DFT results

| Crystal | Symmetry | Method | Remark | ΔEf [eV/atom] |
|---|---|---|---|---|
| Hg2Zn2S3Te | P3m1 | hybrid DFT (HSE06) | doubtful: it includes the strain energy of another functional's geometry | -0.48 |
| ScTi2NbC4 | Imma | PET-OMAD-S (machine-learned potential) | - | -0.78 |